First-principles data

compound, symmetry, case, theory, remark, result
amorphous TiO2 with 4.1 OH per nm², -, "reaction MoCl5 → MoCl4* + Cl* at a full inhibitor layer of acetic acid (bound by AcOH + OH* → C2H3O2* + H2O; 4.1 per nm²), 1.46 nm² cell", optB88-vdW//r2SCAN+rVV10, not checked against measurements; one patch of a glass that a learned potential made, "TS energy relative to separated reactants -0.58 eV; activation barrier relative to the adsorbed state 0.52 eV; transition-state destabilization by the inhibitor (positive if raised), inhibited minus uninhibited surface at their respective best sites 0.71 eV; E(adsorbed products) − E(separated reactants) -0.79 eV"
gas-phase reaction Ir(Me-amd)3 → Ir(Me-amd)2 + Me-amd, -, "Me-amd: N,N'-dimethylacetamidinato", r2SCAN-D4//PBE0-D3(BJ), not checked against measurements, BDE at 298 K 248.9 kJ mol⁻¹
the antiphase boundary on (0 0 1) with displacement vector 1/2[1 0 0] in fluorite NiSi2, -, -, PBEsol + Landauer transport, the same calculation in r2SCAN missed its lab check on pure metals' clean boundaries, areal resistance 0.610 fΩ m²; mean electron reflectivity 24.9 %; G/A (Landauer) 0.4082 ×10¹⁵ S/m²
an O vacancy in amorphous Ga-Zn oxide (Ga:Zn = 1:2), -, "mean over samples, Fermi level at the conduction band minimum, against ½O2", hybrid DFT (HSE06), a learned potential made the glass; not checked against measurements, "formation energy of the most stable site plus percolation barrier for migration, charge +2 4.66 eV"
4H-silicon carbide, "P6₃mc, #186", "V_C-Hᵢ pair, 4H polytype, charge 0, spin 1/2, on the quasi-cubic site of C, about Cs symmetry, nucleus: Si with 1 H at 1.75 Å and 3 C at 1.87 to 1.90 Å, with the most spin", hybrid DFT (HSE06), the isotropic part lacks core polarization, isotropic hyperfine interaction with the ²⁹Si nucleus -368 MHz; anisotropic part b of the silicon-29 hyperfine interaction (where A∥ = a + 2b) -45.1 MHz
"Cl/Si₀.₅Ge₀.₅(100)-(2×1) (two Cl per dimer, one on each atom)", -, "PCl3 adsorbed, 1.22 nm² cell", r2SCAN+rVV10, not checked against measurements; one random arrangement of the alloy, energy change on adsorption of the intact molecule (negative if bound) -0.31 eV
clean TiN(100), -, "reaction Et2S → C4H9S* + H* (by C-H scission, with the H going to the surface's N; Et2S = diethyl sulfide), 1.16 nm² cell, gas at 10 Pa", transition-state theory on r2SCAN+rVV10, "this method missed its lab check on sticking probabilities; the product can fall back, so it assumes a further step that takes 1 s; with estimated vibrations", "lg(r_net / s⁻¹) per site, competing pathways excluded, T = 150 °C -12.5; lg(r_net / s⁻¹) per site, competing pathways excluded, T = 250 °C -12.4; lg(r_net / s⁻¹) per site, competing pathways excluded, T = 350 °C -12.4; lg(r_net / s⁻¹) per site, competing pathways excluded, T = 450 °C -12.4"
gaseous MoO2Cl2, -, -, PBE0-D3(BJ), -, "dipole moment 1.17 D; HOMO eigenvalue -9.98 eV; computed frontier orbital energy gap 6.18 eV; zero-point correction 24.6 kJ mol⁻¹; molar entropy under standard conditions of pressure, 298 K 338 J/(mol K); harmonic wavenumber of the most intense infrared absorption 1036 1/cm"
diamond cubic Si, Fd-3m, "Re on Si's site, charge 0, spin 1/2, about D2d symmetry", PBEsol on HSE06 geometries, another electronic state than HSE06's; not a gapped ground state in this method, total spin population on the Re atoms 0.02 electrons; total spin population on the Si atoms 0.98 electrons
Pd₂Si (palladium silicide), "P-62m, #189", "random vacancies on the Pd sublattice, 12.2 per 100 lattice sites, or 18% of the Pd sites", DFT (PBEsol), "part may come from the host's own distortion; a cell changed shape, which a film might not allow", "RMS atomic displacement from lattice sites 0.19 Å; largest principal strain against the perfect crystal at equal volume (in any cell, uncertain by up to 2 points) 6.9 %"
LaAuCd, "P-62m, #189", r2SCAN structure, hybrid DFT (HSE06), -, "ρ₀λ product along a (constant mean free path approximation) 19.6 ×10⁻¹⁶ Ω m²; (ρ₀λ)_c, constant mean free path 11.0 ×10⁻¹⁶ Ω m²; ρλ (constant λ, from direction-averaged σ) 15.5 ×10⁻¹⁶ Ω m²"
"Br-transfer step from adsorbed SiBr(CH₃)₃ to the W(110) surface, SiBr(CH₃)₃* → Si(CH₃)₃* + Br*", -, -, harmonic transition-state theory on optB88-vdW//rev-vdW-DF2, the same calculation in rev-vdW-DF2 missed its lab check on barriers, "log10 of the forward rate constant in s⁻¹ at 200 °C 8.4; log10 of the forward rate constant in s⁻¹ at 300 °C 9.0; log10 of the forward rate constant in s⁻¹ at 400 °C 9.5; lg(k_rev/s⁻¹) at 300 °C, site-normalised, unit coverages -2.3; log10 of the reactive sticking coefficient at 300 °C -0.3"
bare Cu(111) surface, -, "reaction HfCp(NMe2)3 → Hf(C5H5)(NMe2)2* + NMe2* (HfCp(NMe2)3 = (cyclopentadienyl)tris(dimethylamido)hafnium) at a full inhibitor layer of trichloro(propyl)silane (bound by Si(nPr)Cl3 → SiC3H7Cl2* + Cl*; 2.0 per nm²), 1.48 nm² cell", r2SCAN+rVV10, "an unconfirmed saddle; the inhibitors move aside, over an unknown barrier", net Bader charge of the reacting Cu atom at the TS 0.24 e; net Bader charge of the reacting Hf atom at the TS 2.31 e; net Bader charge of the reacting N atom at the TS -1.10 e
HCl on the hydroxylated (001) facet of monoclinic-phase ZrO₂ bearing 7.5 bridging OH nm⁻², -, "coverage 0.93 per nm², intact", r2SCAN+rVV10, "at best metastable, as a reacted form is lower in r2SCAN+rVV10", "slab deformation energy 0.13 eV; ΔE_def of the adsorbate 0.04 eV; adsorbate-slab interaction energy, excluding deformation energies -0.59 eV; non-local van der Waals contribution to the adsorption energy -0.14 eV; adsorption ΔZPE 0.05 eV; largest harmonic wavenumber of the adsorbed species 2255 1/cm"
P at the Σ5 (210)[001] symmetric tilt grain boundary in fcc Rh, -, one solute atom per 0.81 nm², RPBE, the same calculation in r2SCAN missed its lab check, "segregation energy at the most stable site, relative to a substitutional site in bulk Rh (negative = favorable segregation) -1.84 eV"
phenol adsorbed on α-quartz SiO2(0001) with 9.7 geminal silanols per nm², -, "coverage 0.70 per nm², intact", r2SCAN+rVV10, -, "min. d(H···O), H-bond with surface O-H as the donor 1.62 Å; largest change in O–H bond distance upon adsorption 0.016 Å; largest change in C–O bond distance upon adsorption 0.013 Å"
the gas-phase silylation AlCl3 + Si2H6 → Al(SiH3)Cl2 + SiH3Cl, -, -, transition-state theory with Eckart tunneling on CCSD(T)//ωB97X-D3(BJ), "not checked against measurements; part of the path wasn't followed, so the barrier may be higher", log10 of the bimolecular rate constant in cm³/(molecule·s) at 100 °C (high-pressure limit) -32.0; log10 of the bimolecular rate constant in cm³/(molecule·s) at 200 °C (high-pressure limit) -28.2; log10 of the bimolecular rate constant in cm³/(molecule·s) at 300 °C (high-pressure limit) -25.7; log10 of the bimolecular rate constant in cm³/(molecule·s) at 400 °C (high-pressure limit) -24.0
the aqueous cleavage of the Si-Cl bond of Si(OH)3-Cl by HF2⁻, -, "3 further explicit waters, etchant at 1 mol/L, an alternative to the lowest path found, direct path with no adduct", ωB97M-V/SMD//B3LYP-D4, this method missed its lab check, ΔG‡ at 25 °C (maximum rise in G from the reactants or any prior minimum) 32.6 kJ mol⁻¹
the reaction Ta(N(CH3)2)N* → TaN* + N(CH3)2* on N-terminated ε-TaN(10-11), -, -, harmonic transition-state theory on rev-vdW-DF2, this method missed its lab check on barriers, "log10 of the forward rate constant in s⁻¹ at 200 °C 4.4; log10 of the forward rate constant in s⁻¹ at 300 °C 5.8; log10 of the forward rate constant in s⁻¹ at 400 °C 6.8; lg(k_rev/s⁻¹) at 300 °C, site-normalised, unit coverages 7.7"
tantalum-doped 2H-MoTe₂ (P63/mmc) at a doping concentration of 1.6×10²¹ cm⁻³ (12.5% of Mo sites), -, "bulk layered crystal, periodic array of neutral dopants, at the undoped r2SCAN+rVV10 lattice, no spin-orbit coupling", HSE06 on r2SCAN+rVV10 geometries, not checked against measurements, fraction of the conduction band edge state on tantalum 2.9 %; difference in conduction band edge energy between spin channels (minority minus majority) 0.022 eV
polar orthorhombic (Pca21) ZrO2 with Ca on 3.12% of the cation sites and compensating vacancies on 1.56% of the O sites, -, "clamped to the polar phase's (001) plane at 0% biaxial strain, in its own lowest orientation, one quasi-random Zr31CaO63 cell", DFT (r2SCAN), not checked against measurements, computed energy band gap (counting any defect levels) 3.95 eV
Cl on O's site in amorphous In-Ga oxide (In:Ga = 3:1), -, "at an O site originally bonded to Ga at 1.97 Å, In at 2.12 Å, In at 2.19 Å, In at 2.32 Å", HISS, a learned potential made the glass; not checked against measurements; one site in one model; includes a lasting rearrangement of the glass, (+1/-1) thermodynamic transition level below the conduction band edge -0.53 eV
gaseous PFBr⁺, -, "singlet, cation of: bromofluorophosphorus", ωB97X-D3(BJ), -, ZPE correction 0.113 eV
formation of adsorbed carbon and boron atoms from adsorbed BC on silicon-terminated CoSi₂(111), -, -, optB88-vdW//rev-vdW-DF2, the same calculation in rev-vdW-DF2 missed its lab check, "intrinsic activation energy of the surface step, from the adsorbed reactant 1.65 eV"
gas-phase dissociation CoCl2(py) → CoCl(py) + Cl, -, py: pyridine, PBE0-D3(BJ)//ωB97X-D3(BJ), not checked against measurements, energy required to break the bond at T = 0 K 3.83 eV
Al2O3 on GaN(0001), -, O atom (bonded to 3 Al at 1.79 to 2.17 Å; 5.1 Å from the defect's centre; 4.7 Å into the amorphous Al2O3 from the interface at the N face (000-1) of GaN) at an O vacancy (charge 0; 4.8 Å into the amorphous Al2O3 from the interface at the Ga face (0001) of GaN) in a stack, hybrid DFT (HSE06), one small model of the interface; the glass has partly ordered, IAO atomic charge of oxygen in the electronic ground state -0.89 e
"In-Ga-Zn oxide (amorphous, 1:1:2 metal atomic ratio)", -, interstitial H (charge 0; with a neutral H atom or a hole on O), DFT (r2SCAN), not checked against measurements; a learned potential made the glass; such forms are almost never the stable ones; some sites aren't minima in HSE06; most sites ionize in HSE06, "square root of the second central moment of the full In, Ga and H EPR hyperfine pattern (mean over 10 sites) 17.3 mT; minimum standard deviation of the full EPR spectrum due to In, Ga and H hyperfine coupling among 10 sites 11.7 mT; highest root-mean-square width of the overall ESR hyperfine envelope from In, Ga and H nuclei among 10 sites 23.6 mT; 1σ scatter over 10 sites in the square root of the second central moment of the full ESR spectrum from In, Ga and H hyperfine splittings 3.8 mT"
oxygen vacancy with 2 incorporated fluorine atoms near the interface of amorphous HfO₂ on amorphous In₂O₃, -, 2.0 Å into the amorphous HfO2 from interface 1, DFT (r2SCAN), one site in one model; a lower structure may be missing; not checked against measurements, "binding energy of 2 F relative to free atoms (positive = bound), with the Fermi level at the valence band maximum of amorphous In₂O₃ 6.75 eV; energy required to remove 2 F as free atoms, with EF at the mid-gap of amorphous In₂O₃ 7.62 eV; total binding energy with respect to 2 isolated F atoms (positive = stable), Fermi level at the a-In₂O₃ conduction band edge 8.74 eV"
wurtzite-type ZnO with magnesium substituted on 33.3% of the cation sites, -, "(0001) film at 0% biaxial strain, one quasi-random Zn32Mg16O48 cell, single domain", DFT (PBEsol), the same calculation in r2SCAN+rVV10 missed its lab check, "piezoelectric modulus d33,f of a laterally clamped film along the surface normal 7.26 pm/V"
adsorbed iridium cluster of 6 atoms on clean TiC(100), -, unreacted with the surface, r2SCAN+rVV10, "this method missed its lab check; a larger cell may hold a lower, longer shape", energy of the heaped or upright form less the flat-lying form 0.98 eV
gas-phase electron-impact dissociative ionization e + RuO₂I₂ → RuOI₂⁺ + O + 2e, -, -, r2SCAN-D4//ωB97X-D3(BJ), not checked against measurements, thermodynamic threshold energy at 0 K 13.07 eV
"SiCl₄ + SiHCl₃ → Si₂Cl₆ + HCl (silylation, gas phase)", -, -, CCSD(T)//ωB97X-D3(BJ), not checked against measurements, activation enthalpy at 298 K relative to the separated reactants on the singlet surface 305.5 kJ mol⁻¹